Calculated properties

| Formula | Space group | Method | Remark | Formation energy referenced to the P21/m phases of AsSCl and AsSeCl [meV atom⁻¹] |
|---|---|---|---|---|
| As2SeSCl2 | Pm, no. 6 | SevenNet-0+D3(BJ) (machine-learned potential) | doubtful: the cell and its end members may not have kept one structure | 4.915 |